First-principles data

DFT (r2SCAN) run on Rh3Ni7 [C2/m], +2% (100) biaxial strain finished: near-Fermi-level density of states (DOS, window half-width ≈ 0.2 eV) = 1.126 states/eV per atom, spin polarisation in the vicinity of the Fermi level = -67.60 %, largest local spin magnetic moment μ_spin = 0.929 μB
DFT (LDA) run on MnFeZn2 [I4/mmm], at p = 3 GPa finished: near-Fermi-level density of states (DOS, window half-width ≈ 0.2 eV) = 0.653 states/eV per atom, ⟨vF⟩ = 3.886 10⁵ m/s, spin polarisation in the vicinity of the Fermi level = -34.04 %, largest local spin magnetic moment μ_spin = 2.794 μB
HSEsol run on Ta2Ru4CoNi [P4/mmm] finished: near-Fermi-level density of states (DOS, window half-width ≈ 0.2 eV) = 0.611 states/eV per atom
MS-PBEl run on VMnFeZn [F-43m] (remark: doubtful) finished: near-Fermi-level density of states (DOS, window half-width ≈ 0.2 eV) = 0.716 states/eV per atom, ⟨vF⟩ = 1.916 10⁵ m/s, spin polarisation in the vicinity of the Fermi level = -88.01 %, largest local spin magnetic moment μ_spin = 2.813 μB
DFT (LDA) run on MgCu2-type ScNi2, -2% [001] uniaxial strain finished: near-Fermi-level density of states (DOS, window half-width ≈ 0.2 eV) = 0.712 states/eV per atom
LAK run on Y4AgAl3 [Pmm2] finished: near-Fermi-level density of states (DOS, window half-width ≈ 0.2 eV) = 0.823 states/eV per atom
optB86b-vdW run on TiReSTe3 [P3m1] finished: near-Fermi-level density of states (DOS, window half-width ≈ 0.2 eV) = 0.671 states/eV per atom
DFT (LDA) run on Sr2MoO4 [I4/mmm], lattice parameters set to Sr2VO4 values finished: near-Fermi-level density of states (DOS, window half-width ≈ 0.2 eV) = 0.301 states/eV per atom
MS2 run on PdTi [Pm-3m], at p = 16 GPa finished: near-Fermi-level density of states (DOS, window half-width ≈ 0.2 eV) = 1.300 states/eV per atom, ⟨vF⟩ = 4.088 10⁵ m/s
DFT (PBEsol) run on Hf5Bi4 [I4/m] finished: near-Fermi-level density of states (DOS, window half-width ≈ 0.2 eV) = 0.997 states/eV per atom, C11 = 76.40 GPa, C12 = 67.27 GPa, C13 = 48.31 GPa, C33 = 106.0 GPa, C44 = 38.13 GPa
DFT (PBEsol) run on WMg6 [Fm-3m] finished: near-Fermi-level density of states (DOS, window half-width ≈ 0.2 eV) = 1.066 states/eV per atom, Hill shear modulus = 26.86 GPa, Young's modulus E in the Hill approximation = 69.47 GPa, C11 = 77.56 GPa, C12 = 45.27 GPa, C44 = 37.77 GPa
vdW-DF-cx run on Ba2Ga3Al4Ge [P-4m2], +4.5% (001) biaxial strain, out-of-plane dimension fixed finished: near-Fermi-level density of states (DOS, window half-width ≈ 0.2 eV) = 0.300 states/eV per atom
DFT (PBEsol) run on ReCoIn [I4mm], lattice parameters set to MnCoIn values finished: near-Fermi-level density of states (DOS, window half-width ≈ 0.2 eV) = 1.109 states/eV per atom, ⟨vF⟩ = 2.457 10⁵ m/s
DFT (r2SCAN) run on CaCuO2 [P21/m] finished: near-Fermi-level density of states (DOS, window half-width ≈ 0.2 eV) = 0.231 states/eV per atom
v2-sregTM run on FeMn2PtNi4 [Pmmm] (remark: not the ground state) finished: near-Fermi-level density of states (DOS, window half-width ≈ 0.2 eV) = 0.539 states/eV per atom, spin polarisation in the vicinity of the Fermi level = -20.17 %, largest local spin magnetic moment μ_spin = 3.536 μB
TASK run on Y6PdIn2 [P-62m], +1.2% [1-100]/[11-20] shear strain finished: near-Fermi-level density of states (DOS, window half-width ≈ 0.2 eV) = 1.086 states/eV per atom
hybrid DFT (HSE06) run on α-W, -2.25% [111] uniaxial strain finished: near-Fermi-level density of states (DOS, window half-width ≈ 0.2 eV) = 0.280 states/eV per atom, ⟨vF⟩ = 10.31 10⁵ m/s
DFT (PBEsol) run on Co7Pd2 [P-62m] finished: near-Fermi-level density of states (DOS, window half-width ≈ 0.2 eV) = 0.943 states/eV per atom, spin polarisation in the vicinity of the Fermi level = -67.20 %, Hill shear modulus = 56.73 GPa, Young's modulus E in the Hill approximation = 156.6 GPa, C11 = 318.2 GPa, C12 = 213.8 GPa
DFT (r2SCAN) run on Ti2Ag5 [I4/mmm], +1.5% [100] uniaxial strain finished: near-Fermi-level density of states (DOS, window half-width ≈ 0.2 eV) = 0.386 states/eV per atom, strain energy Es = 0.659 meV atom⁻¹, longitudinal stress in uniaxial tension (+) or compression (−) = 0.994 GPa
DFT (PBEsol) run on Mo2GaC MAX phase [P6_3/mmc], +0.75% [11-20] uniaxial strain finished: near-Fermi-level density of states (DOS, window half-width ≈ 0.2 eV) = 0.568 states/eV per atom, strain energy Es = 0.392 meV atom⁻¹, longitudinal stress in uniaxial tension (+) or compression (−) = 1.507 GPa
SCAN+rVV10 run on Ti4CrN5 [I4/mmm] finished: near-Fermi-level density of states (DOS, window half-width ≈ 0.2 eV) = 0.351 states/eV per atom, spin polarisation in the vicinity of the Fermi level = -15.62 %, largest local spin magnetic moment μ_spin = 2.524 μB
DFT (r2SCAN) run on Zn4Sb2S [I4/mmm] finished: near-Fermi-level density of states (DOS, window half-width ≈ 0.2 eV) = 0.347 states/eV per atom
mTASK run on orthorhombic PdSi, ε = +2.25% along [010], all other strain components zero finished: near-Fermi-level density of states (DOS, window half-width ≈ 0.2 eV) = 0.205 states/eV per atom
rVV10 run on Fe7Ni2 [P-3m1], +3.6% (0001) biaxial strain, out-of-plane dimension fixed finished: near-Fermi-level density of states (DOS, window half-width ≈ 0.2 eV) = 1.109 states/eV per atom, spin polarisation in the vicinity of the Fermi level = -68.61 %, largest local spin magnetic moment μ_spin = 2.783 μB, MCA energy (positive for easy-axis anisotropy) = -0.021 meV atom⁻¹, magneto-crystalline anisotropy energy (MAE) per volume (positive values favour an easy axis) = -0.265 MJ/m³, orbital moment m_orb of the most strongly magnetic element = 0.064 μB